Computed values

PET-OMat-S (machine-learned potential) run on ordered Pb2SnSe2.5Te0.5 (P3m1), Sb replacing Pb (SbPb) (site 1 of 4), 1 in 12 finished: substitution energy E_sub = 0.94 eV
HSE06 run on LaNiCu11 (P-1), neutral H interstitial (H_i), 26-atom cell finished: mean density of states in a window of roughly ±0.4 eV centred on EF = 0.266 states/eV per atom
r2SCAN run on Ga2PAs (Pmc21), neutral P vacancy (site 1 of 2), 32-atom cell finished: mean radial shift ⟨Δr⟩ of the defect's first neighbours (negative if inward) = -0.146 Å, maximum host-atom displacement Δr_max = 0.741 Å
r2SCAN run on RbGeVCl6 (P312), (11-20) surface, 6.5 Å film finished: magnetic moment = 0.22 μB per atom